r²SCAN+U gives CrVO3 in R-3 a volume of 9.9 Å³ per atom. r²SCAN gives the (1 1 0) face of NaBa2AlO4 in Cmc21, #36 a surface energy of 0.55 J/m². r²SCAN gives the (10-12) surface of TiNbIr2B5 in P-3m1 a surface energy of 2.56 J/m². r²SCAN predicts that Mn3O3(AsO4) in Cm, #8 has a formation energy of -1.76 eV per atom. r²SCAN predicts that the (1 1 0) face of Mo3Ru in Pm-3n, #223 has a work function of 4.36 eV. r²SCAN gives Ta2W2C3 in I4/mmm, #139 a shear modulus of 206 GPa and a Young's modulus of 511 GPa. HSE06 gives Zn6Ti13O32 in R3, #146 a net magnetic moment of 0.00 μB per atom. r²SCAN gives Pd3Se2 in R32 a formation energy of -0.31 eV per atom.